Crystal; Space group; Theory; Calculated E_gap [eV]
trigonal Co3 Ni2 Pd1; #156; hybrid DFT (HSE06); 0.00